DFT results

unsupported (101) nanosheet comprising 5 cationic layers of t-HfO2 (P42/nmc), bare slab, lateral cell dimensions optimized, areas based on the original cut, indices in the 3.6 × 3.6 × 5.2 Å basis by LDA on r2SCAN+rVV10 geometries (remark: not checked against measurements) => energy of the crystal that it was cut from relative to the bulk monoclinic (P21/c) phase 114.6 meV per cation
a free-standing (001) film of 6 cation layers cut from polar orthorhombic (Pca21) Hf0.5Zr0.5O2, polar axis c, Hf and Zr in alternate planes, with 1 × (3 O replaced by 2 N) on each face per 26 Å² cell, faces named by its polarization as cut by PBEsol on r2SCAN+rVV10 geometries (remark: not checked against measurements) => energy of the crystal that it was cut from relative to the bulk monoclinic (P21/c) phase 55.8 meV per cation
unsupported (110) nanosheet comprising 8 cationic layers of c-ZrO2 (Fm-3m), H2O coverage of 3 per 36 Å² on each side by PBEsol on r2SCAN+rVV10 geometries (remark: not checked against measurements) => energy of the crystal that it was cut from relative to the bulk monoclinic (P21/c) phase 143.3 meV per cation